{"compound": "Nb2CN(11-20) surface", "space_group": "P3m1", "system": "4.9 Å thick layer", "method": "PBE", "γ_surf [J/m²]": 1.31}
{"compound": "NbV(010) surface", "space_group": "Cmmm", "system": "18.6 Å thick layer", "method": "PW91", "remark": "doubtful: it includes the strain energy of another functional's geometry", "γ_surf [J/m²]": 2.04}
{"compound": "InGa3Se4", "space_group": "P3m1", "system": "neutral Ga-on-Se antisite (site 3 of 4), 32-atom cell", "method": "LDA", "remark": "doubtful: the moment doesn't fit the electron count, so bands are partly filled on this k-mesh", "cell spin magnetic moment [μ_B]": 0.557, "maximum site-projected spin moment [μ_B]": 0.188}
{"compound": "AuCrO2", "space_group": "C2/m", "method": "HSE06", "calculated largest energy gap near the Fermi level [eV]": 2.029, "calculated HOMO-LUMO gap [eV]": 2.029, "maximum site-projected spin moment [μ_B]": 2.393}